Calculated properties

Pd4Cu3Ge [I4/mmm], +1.2% biaxial strain in the (001) plane | r2SCAN | density of states within about 0.2 eV of the Fermi energy: 0.307 states/eV per atom | strain energy Es: 2.104 meV atom⁻¹ | average in-plane stress (σxx + σyy)/2 (tensile > 0): 2.170 GPa